Calculated properties

compound, symmetry, system, method, remark, result
FeMn2S4, Cm, "Ge substituting for Mn (6-fold site), 1 in 8", DFT (PBEsol), -, electronic density of states near the Fermi level (within about 0.4 eV) 0.654 states/eV per atom; spin polarization near E_F -15.96 %; total magnetic moment per cell 3.091 Bohr magnetons; maximum local spin moment 3.431 Bohr magnetons
Al₈PAs₃Sb₄, Pm, -, r2SCAN meta-GGA, -, lattice parameter a 7.218 angstrom; b-axis lattice constant 4.160 angstrom; length of lattice vector c 13.68 angstrom
Mo₃WSeS₇, Cm, -, r2SCAN+D3(BJ), -, volume per atom 18 Å³/atom
KNaTl₂Br₄, P2/m, "substitutional indium on the thallium site (site 1 of 2), 1/8 substitution", r2SCAN meta-GGA, -, "lattice parameter a 7.889 angstrom; b-axis lattice constant 4.544 angstrom; length of lattice vector c 8.068 angstrom; ⟨d_NN⟩ (dopant site, 6-fold coordination) 3.391 angstrom; atomic volume change ΔΩ/Ω_0 -0.083 %"
SrIr2CuGa4, R-3m, "(11-20) surface, 4.2 Å film", vdW-DF-cx, doubtful: it includes the strain energy of another functional's geometry, surface energy 1.3 J/m2
Co₈Ga₇Ni, I4/mmm, close dopant pair, DFT (PBEsol), -, electronic density of states near the Fermi level (within about 0.4 eV) 0.795 states/eV per atom; spin polarization near E_F -2.98 %; total magnetic moment per cell 0.796 Bohr magnetons; maximum local spin moment 0.127 Bohr magnetons
Ga3PSb2, Pmm2, "As substituting for Sb (site 3 of 3), 1 in 8", r2SCAN+D3(BJ)-ATM+SOC, doubtful: it includes the strain energy of another functional's geometry, energy of substitution -0.4 eV
Ni₂AsPO₈, Imm2, -, r2SCAN meta-GGA, -, magnetic moment 0.2 μB per atom
SrNiAl₂ (112̄0) surface, R3̄m, t_film = 8.3 Å, r2SCAN meta-GGA, -, mean distance to the closest neighbouring atom 2.619 angstrom; slab thickness between the outermost nuclei 6.899 angstrom; minimum distance between any two atoms 2.345 angstrom
L10 AuCu, -, -, HSE06 hybrid DFT, -, computed electronic band gap 0.0 eV
BaMnPF (100) surface, P4/nmm, t_film = 5.9 Å, r2SCAN+rVV10, -, surface energy 1.0 J/m2
AgCu2PS4, Pmn21, "Pd substituting for Cu, 1 in 8", DFT (PBEsol), doubtful, total magnetic moment per cell 0.447 Bohr magnetons; maximum local spin moment 0.147 Bohr magnetons
Hg₂B₂₃P₁₀As₁₀Sb₅, C2, long dopant–dopant distance, HSE06 hybrid DFT, -, computed largest E_g near the Fermi energy 0.407 eV; computed gap between the highest occupied and lowest unoccupied levels 0.407 eV
Na₂TiGeO₅, P4/nmm, "neutral titanium vacancy, 36-atom supercell, referenced to the pure elements", DFT (PBEsol), -, ΔE_f 16.1 eV
Au3Ag7Sn, P3m1, "neutral Ag vacancy (next to 7 Ag, 2 Au and 2 Sn), 33-atom cell", HSE06 hybrid DFT, -, electronic density of states near the Fermi level (within about 0.4 eV) 0.241 states/eV per atom
Ta₁₁Nb, Cmmm, -, DFT (PBEsol), -, softest optical mode frequency at q = 0 (negative if unstable) 81.89 cm⁻¹
Ba₂LaPd₄Sn₃, C222, "substitutional cesium on the barium site, 1/6 substitution", HSE06 hybrid DFT, -, energy of substitution 2.0 eV
Pb₆Te₃Se₂S, Pmm2, -, r2SCAN meta-GGA, doubtful: the cell and its end members may not have kept one structure, mixing energy relative to Pb₂TeSe and Pb₂TeS in the Pmmm structure 2.339 meV/atom
Sr₂Si₂S₃O₃, Fmmm, -, SevenNet-l3i5 (machine-learned potential), -, B_0 93 GPa
Pt₂BiSbSe₂, Pm, -, r2SCAN meta-GGA, -, volume per atom 23 Å³/atom
Sc₂ZrCo₃, P4/mmm, -, DFT (PBEsol), -, elastic stiffness constant C13 82.08 GPa; elastic stiffness constant C33 210.6 GPa; elastic stiffness constant C44 53.40 GPa; maximum local spin moment 0.596 Bohr magnetons; Voigt-Reuss-Hill Poisson ratio ν_VRH 0.303; isotropic aggregate V_P 5.628 km s⁻¹
Au3Cu, Pm-3m, "Hg substituting for Au, 8.33% Hg", WC, -, electronic density of states near the Fermi level (within about 0.4 eV) 0.289 states/eV per atom
Rh₃Cu₃Ag, Cmcm, -, MACE-MPA-0 (machine-learned potential), -, volume per atom 14 Å³/atom
SrPt4ZnSb, P-1, "neutral Pt vacancy (4-fold site), 42-atom cell", r2SCAN meta-GGA, -, electronic density of states near the Fermi level (within about 0.4 eV) 0.290 states/eV per atom
1T-TaTe₂, P3̄m1, -, LDA (VWN), -, electronic density of states near the Fermi level (within about 0.2 eV) 0.621 states/eV per atom; average electron speed at the Fermi level 4.905 10⁵ m/s
A15 Nb3Al, Pm-3n, "Re substituting for Al, 1 in 8", MS1, doubtful: it includes the strain energy of another functional's geometry, energy of substitution -0.4 eV
LaIr₂PdAl₄ (101̄0) surface, R3̄m, t_film = 6.1 Å, PET-OMAD-S (machine-learned potential), -, surface energy 1.6 J/m2
Ti₄AuInC₂, P6̄m2, "substitutional aluminum on the indium site, 1/4 substitution", r2SCAN meta-GGA, -, electronic density of states near the Fermi level (within about 0.4 eV) 0.555 states/eV per atom
SrZn₂AlSi (100) surface, I4mm, t_film = 4.2 Å, DFT (PBEsol), -, electronic density of states near the Fermi level (within about 0.2 eV) 0.455 states/eV per atom
Al₂NAs, P3m1, -, DFT-LDA, -, electronic density of states near the Fermi level (within about 0.4 eV) 0.093 states/eV per atom
Mg₃RhAg₂, P3̄m1, -, mTASK, -, electronic density of states near the Fermi level (within about 0.4 eV) 0.276 states/eV per atom
LaIrIn₂, Cmcm, -, SevenNet-l3i5 (machine-learned potential), -, enthalpy of formation -0.6 eV per atom